First-principles data

compound  space group  system  theory  remark  result  experiment
AlNTi2 MAX phase  -  Sn on the Ti site (Sn(Ti)), sublattice concentration 1/16  PBEsol  -  substitution energy 4.17 eV  -
GeSiN2O  Cm  (010) surface, 9.0 Å film  HSE03  -  ionization potential 7.29 eV  -
As4Ge3  P-43m  -  PET-OMAD-S (machine-learned potential)  -  longitudinal speed of sound in a polycrystal 3.715 km/s; transverse speed of sound in a polycrystal 2.040 km/s; elastic Debye temperature 239.3 K  -
tin disulfide  Fd-3m  -  r²SCAN  doubtful: it includes the strain energy of another functional's geometry  formation energy -0.51 eV per atom  SnS2 (berndtite, P-3m1): formation enthalpy = -40 kcal/mol
rutile titanium dioxide  P4_2/mnm  Nb on the Ti site (Nb(Ti)), sublattice concentration 1/8  r2SCANh  doubtful: the moment doesn't fit the electron count, so bands are partly filled on this k-mesh  calculated widest gap near the Fermi level 2.740 eV; calculated gap between filled and empty levels 0.000 eV; net spin moment of the cell 0.750 μB; largest spin moment on one atom 0.120 μB  undoped TiO2 (rutile, P42/mnm): band gap = 3.03 eV
As3Ga2In2P  Fmm2  in-plane biaxial strain of -1%, (010)-oriented, i.e. {100} in the tetragonal setting  AM05  -  calculated gap between filled and empty levels 0.096 eV  -
CdClI2Mg2P  P4/mmm  -  PBE  -  calculated band gap 0.00 eV  -
AuPb4Rh  I422  -  PBE  -  volume 24.8 Å³ per atom  -
CHf4P4  I4/mmm  -  PET-OMat-S+D3(BJ) (machine-learned potential)  -  volume 23.1 Å³ per atom  -
NaLiTiCoO4  Cm  -  PBE  -  largest spin moment on one atom 2.541 μB  -
Si9C  Imm2  -  PBEsol  -  formation energy 0.10 eV per atom  -
Cs5Sb3Sr2  I4/mmm  -  PBEsol  -  lattice constant a 5.864 Å; lattice constant c 27.20 Å; density 4.279 g/cm³; mean distance to the nearest neighbour 3.678 Å; shortest distance between two atoms 3.355 Å  -